DFT results

According to HSE06 hybrid DFT, V_O in rutile SnO₂ (neutral) (remark: a lower structure may have been missed; this charge state may not be the stable one) has a distance from the vacant site to Sn (the 2 nearest Sn) of 2.00 Å, a distance from the vacant site to Sn (the 3rd nearest Sn) of 2.04 Å and a distance from the vacant site to O (the nearest O) of 2.63 Å.